DFT results

tetragonal Ti$_{2}$VNi (space group P4/mmm) was studied in PET-OMat-S (machine-learned potential), where its G$_{VRH}$ equals 29.77 GPa, its Hill-averaged Young's modulus equals 83.38 GPa, its elastic tensor component C$_{11}$ equals 162.0 GPa, its elastic tensor component C$_{12}$ equals 151.9 GPa, its elastic tensor component C$_{13}$ equals 110.0 GPa and its elastic tensor component C$_{33}$ equals 190.2 GPa.
BaMg2As2O8 (space group R-3) was studied in SevenNet-l3i5 (machine-learned potential), where its G$_{VRH}$ equals 40.54 GPa, its Hill-averaged Young's modulus equals 99.07 GPa, its elastic tensor component C$_{11}$ equals 164.4 GPa, its elastic tensor component C$_{12}$ equals 56.66 GPa, its elastic tensor component C$_{13}$ equals 31.15 GPa and its elastic tensor component C$_{33}$ equals 55.14 GPa.
LiSiNO (space group R3m) was studied in PBEsol, where its G$_{VRH}$ equals 72.63 GPa, its Hill-averaged Young's modulus equals 182.3 GPa, its elastic tensor component C$_{11}$ equals 349.8 GPa, its elastic tensor component C$_{12}$ equals 97.98 GPa and its elastic tensor component C$_{13}$ equals 30.42 GPa.
Within PET-MAD-S 1.6 (machine-learned potential), tetragonal HgInAt$_{4}$ (space group I$\bar{4}$) (remark: doubtful: it relaxed to a cell whose proportions differ from the given one's by over 8%) is found to have a G$_{VRH}$ of 2.30 GPa, a Hill-averaged Young's modulus of 6.40 GPa, an elastic tensor component C$_{11}$ of 13.64 GPa, an elastic tensor component C$_{12}$ of 5.77 GPa, an elastic tensor component C$_{13}$ of 8.92 GPa and an elastic tensor component C$_{33}$ of 11.16 GPa.
Within MACE-MPA-0+D3(BJ) (machine-learned potential), monoclinic ordered In$_{0.8}$Al$_{0.2}$As$_{0.4}$Sb$_{0.6}$ (space group Cm) is found to have a G$_{VRH}$ of 19.04 GPa, a Hill-averaged Young's modulus of 50.74 GPa, a highest zone-center phonon frequency of the computed cell of 307.0 cm⁻¹, a Poisson's ratio (Voigt–Reuss–Hill average) of 0.332, a Vickers hardness (empirical model) of 2.875 GPa and a longitudinal acoustic velocity (polycrystalline average) of 3.747 km s⁻¹.
Within PET-MAD-S 1.6 (machine-learned potential), Sn2GeSTe2 (space group P3m1) is found to have a G$_{VRH}$ of 17.94 GPa, a Hill-averaged Young's modulus of 44.28 GPa, an elastic tensor component C$_{11}$ of 68.38 GPa, an elastic tensor component C$_{12}$ of 17.87 GPa, an elastic tensor component C$_{13}$ of 20.74 GPa and an elastic tensor component C$_{33}$ of 25.06 GPa.
hexagonal Hf$_{4}$AgGaN$_{2}$ (space group P$\bar{6}$m2) was studied in PET-MAD-S 1.6 (machine-learned potential), where its G$_{VRH}$ equals 68.08 GPa, its Hill-averaged Young's modulus equals 176.8 GPa, its elastic tensor component C$_{11}$ equals 263.2 GPa, its elastic tensor component C$_{12}$ equals 80.64 GPa, its elastic tensor component C$_{13}$ equals 99.20 GPa and its elastic tensor component C$_{33}$ equals 233.7 GPa.
Within PET-MAD-S 1.6 (machine-learned potential), orthorhombic Ga$_{6}$P$_{3}$As$_{2}$Sb (space group Pmm2) is found to have a G$_{VRH}$ of 42.33 GPa, a Hill-averaged Young's modulus of 104.9 GPa, a Poisson's ratio (Voigt–Reuss–Hill average) of 0.239, a Vickers hardness (empirical model) of 6.392 GPa, a longitudinal acoustic velocity (polycrystalline average) of 5.050 km s⁻¹ and an aggregate shear-wave velocity V$_{S}$ of 2.958 km s⁻¹.